DFT results

SnSi7 (space group I-42m) (at 2 GPa) was studied in r²SCAN, where its volume change equals -2.153 %.